Simulation summary

## the gas-phase reaction Ru(hfac)2(CO)2 + H2 → RuH(hfac)(CO)2 + Hhfac, hfac: hexafluoroacetylacetonato
PBE0-D3(BJ)//ωB97M-V results
remark: not checked against measurements; oxidative addition wasn't searched
activation enthalpy at 298 K (one step, from separated reactants): 64.0 kJ/mol

## gas-phase conversion of AlCl3 to AlCl2I via protonolysis by HI with release of HCl
PBE0-D3(BJ)//ωB97X-D3(BJ) results
remark: the same calculation in ωB97M-V missed its lab check on activation energies; the saddle lies below the separated products
activation enthalpy at 298 K (from separated reactants, singlet path): -20.1 kJ/mol

## gas-phase reaction RuHBr2 → RuBr + HBr
ωB97M(2)//PBE0-D3(BJ) results
remark: not checked against measurements; the saddle lies below the separated products
activation enthalpy at 298 K (one step): 130.9 kJ/mol

## gas-phase reaction SnCl3(NEtMe) → SnCl3(NHMe) + C2H4
ωB97M(2)//PBE0-D3(BJ) results
remark: not checked against measurements
activation enthalpy at 298 K (one step): 283.9 kJ/mol

## the gas-phase reaction TiCl4 + HF → TiFCl3 + HCl
ωB97M(2)//PBE0-D3(BJ) results
remark: not checked against measurements; the barrier from the reactants' complex may be much higher
activation enthalpy at 298 K (one step, from separated reactants): 36.3 kJ/mol

## gas-phase reaction AlH2Cp → AlH + CpH
r2SCAN-D4//PBE0-D3(BJ) results
remark: the same calculation in ωB97M-V missed its lab check on main-group barriers; the saddle lies below the separated products; a bond opens before this saddle, over an unknown barrier
activation enthalpy at 298 K (one step): 196.4 kJ/mol

## the gas-phase reaction ZrCp(OiPr)3 → ZrCp(OH)(OiPr)2 + propene
ωB97M-V//PBE0-D3(BJ) results
remark: not checked against measurements
activation enthalpy at 298 K (one step): 264.9 kJ/mol
Gibbs energy of activation at 298 K and 1 bar (one step): 266 kJ/mol
Gibbs energy of activation at 500 K and 1 bar (one step): 267 kJ/mol
Gibbs energy of activation at 700 K and 1 bar (one step): 268 kJ/mol

## gas-phase reaction In(OiPr)3 → InH(OiPr)2 + Me2CO
r2SCAN-D4//PBE0-D3(BJ) results
remark: not checked against measurements
activation enthalpy at 298 K (one step): 107.1 kJ/mol

## gas-phase reaction Y(MeCp)3 + NH3 → Y(MeCp)2(NH2) + MeCpH
ωB97M(2)//PBE0-D3(BJ) results
remark: not checked against measurements; the saddle lies below the separated products; the barrier from the reactants' complex may be much higher
activation enthalpy at 298 K (one step, from separated reactants): 63.3 kJ/mol

## the gas-phase reaction SeH(NHMe) → Se + MeNH2
CCSD(T)//PBE0-D3(BJ) results
remark: not checked against measurements; the products need a change of spin
activation enthalpy at 298 K (one step): 143.8 kJ/mol

## bimolecular gas-phase addition step H2 + OsO4 → OsO2(OH)2
ωB97M-V//ωB97X-D3(BJ) results
remark: not checked against measurements
activation enthalpy at 298 K (from separated reactants, singlet path): 100.1 kJ/mol

## gas-phase reaction cyclo[CH(CH2CH3)CH2CH2CH2CH2CH2] → cyclo[C(CH2CH3)CH2CH2CH2CH2CH] + H2
optB88-vdW//ωB97M-V results
remark: the same calculation in ωB97M-V missed its lab check on main-group barriers
activation enthalpy at 298 K (one step): 405.0 kJ/mol

## gas-phase reaction Al(CH3CH(CH3)O)(CH3)2 + SiH3OH → Al(CH3CH(CH3)O)(OSiH3)(CH3) + CH4, second reactant: a molecular model of a lone silanol, in its smallest model; surface modeled: silica
ωB97M-V//ωB97X-D3(BJ) results
remark: not checked against measurements
activation enthalpy at 298 K (from separated reactants, singlet path): -18.7 kJ/mol

## gas-phase reaction Ru(EtCp)2 + H2 → Ru(EtCp)H + EtCpH
ωB97M-V//PBE0-D3(BJ) results
remark: not checked against measurements; the saddle lies below the separated products; oxidative addition wasn't searched
activation enthalpy at 298 K (one step, from separated reactants): 288.4 kJ/mol
Gibbs energy of activation at 298 K and 1 bar (one step, from separated reactants): 318 kJ/mol
Gibbs energy of activation at 500 K and 1 bar (one step, from separated reactants): 339 kJ/mol
Gibbs energy of activation at 700 K and 1 bar (one step, from separated reactants): 361 kJ/mol

## gas-phase reaction Al(CH3O)Cl2 → AlHCl2 + HCHO
PBE0-D3(BJ) results
remark: the same calculation in ωB97M-V missed its lab check on main-group barriers; the saddle lies below the separated products
activation enthalpy at 298 K (one step): 179.8 kJ/mol
activation entropy at 298 K and 1 bar (one step): -9 J/(mol K)

## gas-phase silylation reaction B(CH3)3 + SiH4 → CH3B(CH3)SiH3 + CH4
PW6B95-D3(BJ)//ωB97X-D3(BJ) results
remark: not checked against measurements
activation enthalpy at 298 K (from separated reactants, singlet path): 119.8 kJ/mol